In2O3 (P-421c) by DFT-PBEsol => maximum zone-centre phonon frequency ω_max of the modelled cell 655.4 cm^-1
BaMg2AgSi (I4mm, #107) by WC => mean atomic volume 24.6 Å3/atom
LaHgO6I (P312, #149) by MACE-MPA-0 (machine-learned potential) => mean atomic volume 15.3 Å3/atom
Nb3B4 (Immm, #71) by PET-OMAD-S (machine-learned potential) => minimum optical phonon frequency ω_min at the Γ point (imaginary modes negative) 177.1 cm^-1
InAl3As3P (P3m1) by BEEF-vdW => formation energy from the elements -0.41 eV per atom
barium hexafluorostannate (R-3m, #166) by DFT-PBEsol => mean atomic volume 15.0 Å3/atom
YSc2In3TeS5 (Cm, #8) by DFT-PBEsol => polycrystalline shear modulus in the Voigt-Reuss-Hill approximation 16.53 GPa, Young's modulus (Voigt–Reuss–Hill average) 40.87 GPa, maximum zone-centre phonon frequency ω_max of the modelled cell 301.0 cm^-1, Voigt-Reuss-Hill Poisson ratio ν_VRH 0.236, longitudinal sound speed in the polycrystalline material 3.245 km/s, speed of sound (shear waves, polycrystal) 1.908 km/s
B1 gallium mononitride, -3% isotropic strain within the (111) plane by DFT-PBEsol => calculated band gap 0.71 eV [lab value: unstrained GaN (hexagonal): band gap 3.4 eV (298 K, direct, approximate)]
LuTaC2 (R-3m, #166) by DFT-r2SCAN => ρ0λ along c 25.41 10⁻¹⁶ Ω m²
ordered Cs1.5K0.5LiP (Pm, #6) by DFT-PBEsol => Debye temperature from elastic wave velocities 142.5 K
ordered ScSi1.5Ge0.5 (R-3m, #166) by OFR2 => formation energy from the elements -0.21 eV per atom
CaAl2Ga4 (I4/mmm, #139) by DFT-PBEsol => minimum optical phonon frequency ω_min at the Γ point (imaginary modes negative) -37.17 cm^-1